When intermetallic HfZrCo in Ima2 is calculated with DFT (r2SCAN), the shortest Hf–Co distance is 2.69 Å and the shortest Zr–Co distance is 2.70 Å.